DFT results

freestanding (011)-oriented Hf0.5Zr0.5O2 thin film 8 cation layers thick, cut from the ferroelectric orthorhombic Pca2_1 phase, polar c axis, alternating Hf/Zr planes, 3 × (O → NH) per 37 Å² surface cell on each side by r²SCAN+rVV10 (remark: not checked against measurements; includes the effect of the field from its faces' net charge; it may have no barrier to the lower form; rough, as the bare film leaves this phase; only metastable) → ΔE_rxn of the bare slab with NH3, evolving H2O, per O exchanged for NH (negative if exothermic) 1.274 eV
unsupported 8-cation-layer ZrO2 (100) slab cleaved from the tetragonal P42/nmc phase, 3 adsorbed HF per face per 37 Å² surface unit cell, indices based on a 3.6 × 3.6 × 5.2 Å unit cell by PBEsol on r²SCAN+rVV10 geometries (remark: not checked against measurements; it may have no barrier to the lower form; rough, as the bare film leaves this phase; only metastable) → total-energy change on adsorption per HF added to the pristine slab (negative if stabilizing) -1.554 eV
a free-standing (011) film of 8 cation layers cut from polar orthorhombic (Pca21) HfO2, polar axis c, with 2 H2O taken up on each face and 1 × (H⁺ taken off on the positive face and H⁺ added on the negative face) per 37 Å² cell by r²SCAN+rVV10 (remark: not checked against measurements; rough, as the bare film leaves this phase) → H2O uptake energy per cell with respect to the clean slab (negative values favor uptake) -6.349 eV